SevenNet-l3i5 (machine-learned potential) run on RuIr3 (I4/mmm, No. 139), Pd_Ru defect, 1 in every 8 substituted finished: energy of substitution = 0.54 eV
TM run on TaV3Te8 (R-3m, No. 166), 2D slab, 2-layer stack finished: theoretical band gap Eg = 0.00 eV
r²SCAN run on Co3Si2 (P-3m1), (10-10) surface, 9.7 Å film finished: theoretical band gap Eg = 0.00 eV
r²SCAN+D3(BJ) run on MoW3S4Se4 (Pm, No. 6) finished: optical transition energy (median) = 4.355 eV, WSSe–MoSSe mixing energy (Pnnm endmembers as reference) = -1.127 meV per atom
r²SCAN+SOC run on half-Heusler MgPdSb (F-43m), (110) surface, 19.9 Å film finished: near-Fermi-level density of states (DOS, window half-width ≈ 0.2 eV) = 0.411 states/eV per atom
r²SCAN+rVV10 run on (110)-oriented Zr3Co2Ga4 surface (C2/m, No. 12), 14.9-Å-thick slab finished: workfunction = 4.06 eV
HSE run on Mg3PtPd, (001)-oriented film, approximately 9 Å in thickness, {110}-oriented in the parent tetragonal frame, silver in place of the outermost magnesium finished: workfunction = 4.46 eV
optB88-vdW run on RuFeIr4 (Pmmm, No. 47), V_Ru⁰ defect, cell size N_atoms = 36 finished: near-Fermi-level density of states (DOS, window half-width ≈ 0.4 eV) = 1.095 states/eV per atom, DOS spin polarization near EF = -3.11 %, net spin magnetic moment per cell = 12.89 μB, largest on-site spin moment = 2.407 μB